Calculated properties

Compound	Space group	Functional	Result
FeInF6	No. 148	r2SCAN+U	field gradient Vzz (F) 11.5 ×10²¹ V/m²; field gradient's asymmetry (F) 0.24
Sr4Ca3Sn3N2	No. 65	r2SCAN meta-GGA	field gradient Vzz (N) -0.54 ×10²¹ V/m²; field gradient's asymmetry (N) 0.38; quadrupole coupling size (N) 0.267 MHz; highest NQR line (N) 0.225 MHz